Simulation summary

r2SCAN+D3(BJ) gives orthorhombic InGaTe5 (Cmc21, no. 36) a hole conductivity effective mass (directional harmonic mean) of 0.376 m₀, a largest normal-mode wavenumber at the simulation cell's Brillouin-zone center of 234.7 cm^-1 and a ΔE_mix vs. Cc In2Te5 and Cc Ga2Te5 of 7.984 meV atom⁻¹.

r2SCAN+D3(BJ)-ATM predicts that orthorhombic FrCs3I4 (Cmmm, no. 65) has a hole conductivity effective mass (directional harmonic mean) of 1.277 m₀.

rVV10 predicts that hexagonal NaAcSbH (P-6m2, no. 187) has a hole conductivity effective mass (directional harmonic mean) of 0.718 m₀.

AK13 predicts that hexagonal BaCaOS (P63mc, no. 186) (remark: doubtful) has a hole conductivity effective mass (directional harmonic mean) of 4.747 m₀.

PBEsol gives NaLiZn2I6 (Cm) (remark: doubtful) a hole conductivity effective mass (directional harmonic mean) of 0.718 m₀.

AK13 predicts that Al4SiGe3P4 (Cm) has a hole conductivity effective mass (directional harmonic mean) of 0.275 m₀.

PBEsol predicts that rhombohedral CsScS2 (R-3m, no. 166) has a hole conductivity effective mass (directional harmonic mean) of 0.481 m₀, a G_H of 31.39 GPa, a VRH-averaged elastic modulus E of 78.15 GPa, an elastic stiffness coefficient c11 of 91.22 GPa and an elastic stiffness coefficient c12 of 26.59 GPa.

rVV10 gives orthorhombic SbAsOS2 (Cmc21, no. 36) (remark: doubtful) a hole conductivity effective mass (directional harmonic mean) of 0.679 m₀.

LDA predicts that tetragonal BeNa2SiSe4 (I-4, no. 82) has a hole conductivity effective mass (directional harmonic mean) of 0.459 m₀.

PBEsol gives monoclinic Li3Au3H4F2 (Cm, no. 8) (remark: doubtful) a hole conductivity effective mass (directional harmonic mean) of 0.164 m₀.

BLYP gives triclinic CaMg2Al2Se6 (P1, no. 1) a hole conductivity effective mass (directional harmonic mean) of 1.655 m₀.

SCAN+rVV10 gives tetragonal Ba2ScLiO4 (P4/mmm, no. 123) a hole conductivity effective mass (directional harmonic mean) of 0.949 m₀.

r2SCAN predicts that Rb2SrSnPbSe4 (Cm) (remark: doubtful) has a hole conductivity effective mass (directional harmonic mean) of 0.809 m₀.

PBEsol predicts that MgCd2HgTe4 (Amm2) has a hole conductivity effective mass (directional harmonic mean) of 0.173 m₀, a G_H of 13.36 GPa, a VRH-averaged elastic modulus E of 36.06 GPa, an isotropic Poisson ratio (VRH) of 0.350 and a longitudinal acoustic velocity (polycrystalline average) of 3.143 km s⁻¹.

r2SCAN predicts that tetragonal LiAgZnSiSe4 (I-4, no. 82) has a hole conductivity effective mass (directional harmonic mean) of 0.877 m₀.

HLE17 predicts that Mg6SSe5 (C2/m) (remark: doubtful) has a hole conductivity effective mass (directional harmonic mean) of 0.485 m₀.

PBEsol predicts that monoclinic Cd4AsP7 (P2, no. 3) (remark: doubtful) has a hole conductivity effective mass (directional harmonic mean) of 0.634 m₀.

TASK predicts that Cu2GaAlO4 (P-6m2) (remark: doubtful) has a hole conductivity effective mass (directional harmonic mean) of 1.636 m₀.

PBEsol predicts that In2SnTe3S2 (P1) has a hole conductivity effective mass (directional harmonic mean) of 0.971 m₀, a G_H of 7.07 GPa, a VRH-averaged elastic modulus E of 18.59 GPa, a largest normal-mode wavenumber at the simulation cell's Brillouin-zone center of 320.8 cm^-1, an isotropic Poisson ratio (VRH) of 0.315 and a longitudinal acoustic velocity (polycrystalline average) of 2.389 km s⁻¹.

optB88-vdW predicts that monoclinic KRbCdZn2Se4 (Cm, no. 8) (remark: doubtful) has a hole conductivity effective mass (directional harmonic mean) of 0.738 m₀.

r2SCAN+D3(BJ)-ATM gives K3Sc3TeSe5 (Cm) a hole conductivity effective mass (directional harmonic mean) of 0.408 m₀.

BEEF-vdW predicts that monoclinic MnGaP2O8 (C2, no. 5) (remark: doubtful) has a hole conductivity effective mass (directional harmonic mean) of 3.870 m₀.

PBEsol gives YMoN3 (Ama2) a hole conductivity effective mass (directional harmonic mean) of 0.829 m₀, a G_H of 62.14 GPa, a VRH-averaged elastic modulus E of 161.7 GPa, an isotropic Poisson ratio (VRH) of 0.301 and a longitudinal acoustic velocity (polycrystalline average) of 6.449 km s⁻¹.

PBEsol predicts that rhombohedral BaCa2Ta2O8 (R3m, no. 160) (remark: doubtful) has a hole conductivity effective mass (directional harmonic mean) of 2.787 m₀.